According to rev-vdW-DF2, the band of the antisymmetric C-H stretch of CH3 bonded to Si (6 modes per cell) at the reacting site before the step O-SiMe3* + Al2Me6 → O-Al2Me5* + SiMe4 (earlier: SiMe3(NMe2) binds at O-H and loses NMe2 as HNMe2) on hydroxylated (101) face of α-cristobalite SiO2 with 4.9 OH nm⁻² present as single silanols (cell area 1.6 nm²) (remark: not checked against measurements) has an IR band intensity per simulation cell (electric field along the surface normal) of 14 km/mol.